Computed values

crystal	space group	theory	remark	result
MgGa2SnAs4	I-42m	optB86b-vdW	doubtful: the gap is so narrow that the bands may be inverted	m_h* (harmonic average over directions) 0.056 m_0
Rb3K2AgBi2 intermetallic	R-3m, No. 166	r2SCAN	-	m_h* (harmonic average over directions) 0.881 m_0; highest Gamma-point phonon wavenumber of the calculated cell 159.8 cm⁻¹
Ba4Zn2As3P	Cm, No. 8	r2SCAN	doubtful	m_h* (harmonic average over directions) 0.482 m_0
TlPS2Se2	C2	TM	-	m_h* (harmonic average over directions) 0.576 m_0
Au2GeSSe2	Cmc2_1, No. 36	r2SCAN	doubtful	m_h* (harmonic average over directions) 0.775 m_0
CsSnO6I	P312, No. 149	PBEsol+D3	-	m_h* (harmonic average over directions) 3.533 m_0
Mg2CdS2Se	Cmc2_1, No. 36	MS-PBEl	-	m_h* (harmonic average over directions) 0.726 m_0
BaSrAl2Ga2O8	P-3, No. 147	LDA	doubtful	m_h* (harmonic average over directions) 2.018 m_0
rubidium cadmium arsenide (RbCdAs)	P4/nmm, No. 129	LAK	-	m_h* (harmonic average over directions) 0.512 m_0
Bi4As2TeSe3	Cm	r2SCAN	doubtful: the gap is so narrow that the bands may be inverted	m_h* (harmonic average over directions) 0.300 m_0
sodium tantalum sulfide (Na3TaS4)	P-43m, No. 215	PBEsol	doubtful	m_h* (harmonic average over directions) 4.311 m_0
Rb2HfCl2I4	C2/m, No. 12	r²SCAN+SOC	doubtful	m_h* (harmonic average over directions) 1.494 m_0
magnesium tin selenide (Mg3SnSe4)	I-42m, No. 121	r²SCAN+D3(BJ)	-	m_h* (harmonic average over directions) 0.734 m_0
CsRbSe2	Pmc21	r²SCAN+D3(BJ)	-	m_h* (harmonic average over directions) 0.902 m_0
LaY3Ag4Te8	P1	PBEsol	-	m_h* (harmonic average over directions) 0.358 m_0; Hill shear modulus 20.35 GPa; Young's modulus E in the Hill approximation 52.99 GPa; highest Gamma-point phonon wavenumber of the calculated cell 184.3 cm⁻¹; enthalpy of mixing ΔH_mix from the P212121 end members YAgTe2 and LaAgTe2 2.913 meV atom⁻¹; Poisson's ratio from the Hill-averaged bulk and shear moduli 0.302
CsNO2	Amm2, No. 38	LAK	doubtful	m_h* (harmonic average over directions) 2.527 m_0